When perovskite BaTiO3 with 2 Ba replaced by Na and 2 Ti by Ta in a supercell of 8 formula units (one quasi-random cell, stress-free, space group Cm) is calculated with r2SCAN+rVV10 (remark: not checked against measurements), the effective number of nearest neighbors around Ba is 11.8, the Δr_max(Ba) from the ideal site is 0.13 Å, the average Ti bond length is 1.941 Å, the shortest bond distance involving titanium is 1.817 Å, the effective number of nearest neighbors around Ti is 5 and the Δr_max(Ti) from the ideal site is 0.25 Å.